DFT results

## Ba2PI (R-3m), temperature: 300, bands: hse06, carriers: holes, doping: 19
perturbation theory (r²SCAN) results
electronic permittivity, as AMSET was given it: 5.3

## Sr4Ga6O12Te (I-43m)
HSE06 hybrid DFT results
computed band gap: 3.15 eV

## Rb2InHfV3O12 (P213)
r²SCAN+U results
formation energy: -2.62 eV/atom

## Cr4CuLiTe8 (F-43m)
r2SCAN meta-GGA results
net magnetic moment: 0.78 μB/atom